{"compound": "Ag2ZnSnS4", "space_group": "I-4", "method": "r2SCAN", "cell volume per atom [Å³ per atom]": 23.0}
{"compound": "YIr2Si2", "space_group": "Pnma, #62", "system": "no spin", "method": "r2SCAN", "density [g cm⁻³]": 10.75, "cohesive energy (E_coh) [eV/atom]": 6.68, "density of states at the Fermi level [per eV per atom]": 0.407}